{"compound": "intermetallic Nb2MnIr5", "space_group": "#38", "method": "r2SCAN", "average Bader volume of Nb [Å^3]": 11.6, "average Bader volume of Mn [Å^3]": 10.2, "average Bader volume of Ir [Å^3]": 17.0}
{"compound": "K2CrPuS4 (potassium chromium plutonium sulfide)", "space_group": "#10", "method": "r2SCAN", "local magnetic moment on Cr [μ_B]": 3.02, "local magnetic moment on Pu [μ_B]": 4.64}
{"compound": "GaCuBrCl3", "space_group": "#1", "method": "r²SCAN+rVV10", "energy above hull (E_hull) [meV/atom]": 2, "cohesion energy [eV per atom]": 3.15, "mass density [g/cm^3]": 3.58}
{"compound": "NaLaZnTe3 (sodium lanthanum zinc telluride)", "space_group": "#63", "method": "r²SCAN+rVV10", "average Bader volume of Na [Å^3]": 11.2, "average Bader volume of La [Å^3]": 23.1, "average Bader volume of Zn [Å^3]": 16.9, "average Bader volume of Te [Å^3]": 47.3}
{"compound": "YNi4Pt", "space_group": "Cmmm", "method": "r2SCAN", "product of resistivity and electron mean free path along the least favourable axis [×10⁻¹⁶ Ω m²]": 12.7, "charge-current spin polarization Pj [%]": 8}
{"compound": "TlV2O6 (thallium vanadium oxide)", "space_group": "#12", "method": "r2SCAN", "formation energy [eV per atom]": -2.09}
{"compound": "intermetallic Ta4Nb3Mn", "space_group": "#123", "method": "r2SCAN", "optical dielectric constant (real part, 633 nm)": -4.8, "absorptive part ε2 of the complex permittivity for 633 nm light": 21}
{"compound": "HgGeSe", "space_group": "Pmn21", "method": "r²SCAN+rVV10", "remark": "elastically unstable", "C11 [GPa]": 46.6, "C12 [GPa]": 18.6, "C13 [GPa]": 19.2, "C22 [GPa]": 27.9, "C23 [GPa]": 16.0, "C33 [GPa]": 44.7}
{"compound": "YFe2Br8 (yttrium iron bromide)", "space_group": "#8", "method": "r²SCAN+U+rVV10", "largest sphere-integrated spin magnetisation [μ_B]": 3.84}
{"compound": "Cu2GeS3", "space_group": "#36", "method": "r2SCAN", "EFG tensor eigenvalue Vzz for Cu [×10²¹ V/m²]": 2.95, "η of the EFG at Cu": 0.13, "magnitude of e²qQ/h at the Cu site [MHz]": 15.7, "highest Cu NQR frequency [MHz]": 7.86, "EFG tensor eigenvalue Vzz for Ge [×10²¹ V/m²]": -8.05, "η of the EFG at Ge": 0.72}
{"compound": "Y5NiBi2", "space_group": "Pnma", "method": "r²SCAN+rVV10", "cell volume per atom [A^3/atom]": 27.4}
{"compound": "AgSb2 (silver antimonide)", "space_group": "#164", "method": "r²SCAN+rVV10", "density of states at the Fermi level [per eV per atom]": 0.38}
{"compound": "Fr3S2O8", "space_group": "#12", "method": "r2SCAN", "electron effective mass m* [mₑ]": 14.00}
{"compound": "La2Rh3Sb2 (lanthanum rhodium antimonide)", "space_group": "#199", "method": "r2SCAN", "average La Bader charge [e]": 1.54, "average Rh Bader charge [e]": -0.80, "average Sb Bader charge [e]": -0.35}
{"compound": "Ca3PuO6 (calcium plutonium oxide)", "space_group": "#148", "method": "r2SCAN", "calculated lowest direct bandgap [eV]": 0.98, "calculated band gap including spin-orbit coupling [eV]": 0.87}
{"compound": "intermetallic Y3Bi", "space_group": "#86", "method": "r²SCAN+rVV10", "density of states at the Fermi level with spin-orbit coupling [per eV per atom]": 0.75}